Calculated properties

According to r2SCAN+rVV10, the B1 ThAs(110) surface (ThAs termination above ThAs) has a work function Φ of 3.0 eV. According to r²SCAN, the SnAgHo(0001) surface [P6_3mc, hexagonal] (Ho termination above Sn) has a work function Φ of 3.1 eV. At the r²SCAN level, the SnMnBiO6(210) surface [P4_2nm, tetragonal] (4 O termination above O, BiMnSnO (out of BiMnSnO2) and 3 O) shows a work function Φ of 6.3 eV. At the r²SCAN level, the (110) surface of Gd2V2O7 [Fd-3m] (ending in 2 O over GdV) shows a work function Φ of 3.4 eV. According to r2SCAN+rVV10, the BaSb2(001) surface [P2_1/m, monoclinic] (Ba termination above Sb) has a work function Φ of 2.1 eV. According to r²SCAN, the InPt4Eu(111) surface [F-43m, cubic] (a half-occupied layer of In termination above Pt) has a work function Φ of 3.9 eV. At the r²SCAN level, the Al16Ru7Sc6(110) surface [Fm-3m, cubic] (Sc2Ru3Al8 termination above 2 Al) shows a work function Φ of 4.4 eV. At the r²SCAN level, the IrRhMg4La2(001) surface [Amm2, orthorhombic] (a half-occupied layer of La termination above 2 Mg) shows a work function Φ of 3.0 eV. According to r²SCAN, the (100) surface of A15 V3Ga [Pm-3n] (ending in V over V2Ga) has a work function Φ of 3.7 eV. According to r²SCAN, the Cu3PSe4(110) surface [I-42m, tetragonal] (CuPSe2 termination above Se) has a work function Φ of 5.6 eV. According to r²SCAN, the PbAgNd(10-12) surface [P6_3mc, hexagonal] (a half-occupied layer of Ag termination above Pb) has a work function Φ of 3.9 eV. At the r²SCAN level, the Al2Pt5Y(101) surface [I4/mmm, tetragonal] (a half-occupied layer of Y termination above Pt) shows a work function Φ of 3.8 eV. According to r²SCAN, the RhZrSi(101) surface [Pnma, orthorhombic] (ZrSi termination above Zr) has a work function Φ of 3.6 eV. According to r²SCAN, the Nb5HfC4(20-1) surface [C2/m, monoclinic] (a half-occupied layer of Nb termination above Nb and 2 C) has a work function Φ of 3.6 eV. At the r2SCAN+rVV10 level, the SnGaBa2As(100) surface [P2_1/m, monoclinic] (As termination above Ba) shows a work function Φ of 2.9 eV. According to r²SCAN, the Zn3Cu2Sc2(20-1) surface [C2/m, monoclinic] (Zn termination above Cu) has a work function Φ of 4.0 eV.